First-principles data

rhombohedral LaHBrI (R3m) by RPA@r²SCAN => formation energy -1.71 eV per atom
hexagonal TaRhFe (P6₃/mmc) by MS-PBEl => formation energy -0.25 eV per atom
ZnS2C2O6F6 (R-3) by HSE06+D3(BJ) => formation energy -1.56 eV per atom
cubic MgYPdAg (F4̄3m) by OFR2 => formation energy -0.51 eV per atom
cubic Au₆InSn (Fm3̄m) by PET-OMat-S (machine-learned potential) => formation energy -0.06 eV per atom
tetragonal AgCd₂GaSe₄ (I4̄) by DFT-LDA (remark: doubtful: it includes the strain energy of another functional's geometry) => formation energy -0.44 eV per atom
tetragonal Ta₂RuNi (P4/mmm) by RPA@r²SCAN => formation energy -0.20 eV per atom
tetragonal InLa₂ (I4/mmm) by HSE06 hybrid DFT (remark: doubtful: it includes the strain energy of another functional's geometry) => formation energy -0.38 eV per atom
Ga4AlN3Sb2 (R3m) by r2SCAN meta-GGA => formation energy -0.40 eV per atom
GeSi3C3Sn (R3m) by PET-OMAD-S (machine-learned potential) => formation energy 0.34 eV per atom
orthorhombic NbTaW₂Si₂ (Fmm2) by GGA-PBEsol => formation energy -0.40 eV per atom
Pt3Rh (Pm-3m) by HSE06 hybrid DFT => formation energy -0.01 eV per atom
orthorhombic Ti₃Ta₂Zn (Cmmm) by rSCAN (remark: doubtful: it includes the strain energy of another functional's geometry) => formation energy 0.00 eV per atom
tetragonal Zr₄AuGe (I422) by DFT-LDA => formation energy -0.59 eV per atom
monoclinic Au₂ZnSiS₂Te₂ (C2) by PET-OMat-S (machine-learned potential) => formation energy -0.24 eV per atom
Zr3TiN4O2 (Amm2) by r2SCAN meta-GGA => formation energy -2.29 eV per atom
phi-AgIn₂ by r²SCAN+SOC => formation energy -0.05 eV per atom
rhombohedral Ba₂CuO₂F (R3̄m) by optB86b-vdW => formation energy -2.56 eV per atom
orthorhombic Cu₃TaS₂Te₂ (Cmm2) by GGA-PBEsol => formation energy -0.42 eV per atom
tetragonal Au₂CdSiTe₄ (I4̄2m) by PET-OMAD-S+D3(BJ) (machine-learned potential) => formation energy 0.05 eV per atom
monoclinic Cu₂Ag₅ (C2/m) by GGA-PBEsol => formation energy 0.08 eV per atom
BiSbSTe2 (Cm) by SevenNet-0+D3(BJ) (machine-learned potential) => formation energy -0.26 eV per atom
hexagonal W₃Ta₂C₅ (P6̄m2) by r2SCAN meta-GGA => formation energy -0.26 eV per atom
orthorhombic InAl₃P₂Sb₂ (Cmm2) by GGA-PBEsol => formation energy -0.23 eV per atom